Simulation summary

hybrid DFT (HSE06) predicts that Te4O9 (R-3) has a computed largest energy gap near the Fermi level of 3.547 eV and a computed gap between the highest occupied and lowest unoccupied levels of 3.547 eV. r²SCAN+SOC predicts that a (100)-oriented RuYSi surface (P4/nmm) (t_film = 18.7 Å) has a work function of 3.70 eV. DFT (PBEsol) predicts that the (11-20) surface of Co2NiCu (P3m1) (3.7 Å film) has a ⟨dNN⟩ of 2.337 Å, a film thickness (nucleus to nucleus) of 2.432 Å and a shortest interatomic distance d_min of 2.247 Å. DFT (r2SCAN) predicts that the (110) surface of Ni5As (C2/m) (12.2 Å film) has a computed band gap of 0.00 eV. GFN1-xTB (tight binding) predicts that a neutral Si-on-Sn antisite in SnGeSi12 (R3m) (56-atom cell) has a computed gap between the highest occupied and lowest unoccupied levels of 0.182 eV. r²SCAN+D3(BJ)-ATM+SOC predicts that the Se_Ti defect in 1T-titanium disulfide (substitution level 1/9) has a substitution energy of 5.64 eV. HSEsol predicts that an isolated sheet of SnZrSe4 has a computed band gap of 0.34 eV. DFT (r2SCAN) gives a neutral Zr-on-Ta antisite in ZrTaNb2 (P4/mmm) (32-atom cell) an average outward displacement of the defect's nearest neighbors of 0.078 Å and a displacement d_max of the most displaced host atom of 0.098 Å. EV93 gives a (10-10)-oriented scandium(III) sulfide surface (R-3c) (t_film = 5.5 Å) an electron affinity χ of 4.36 eV. N12 predicts that Au9MnTaHf (I4/mmm) has a magnetic moment of 0.36 μB/atom. r²SCAN+SOC gives the V_Zr^{0} defect in Ti3Zr2C5 (R-3m) (cell size N_atoms = 40) a density of states N(E) averaged over approximately EF ± 0.4 eV of 0.263 states/eV per atom. r²SCAN+rVV10+SOC gives the Pb_Ge defect in hexagonal-diamond germanium (substitution level 1/48) (remark: doubtful: it includes the strain energy of another functional's geometry) a substitution energy of 0.91 eV.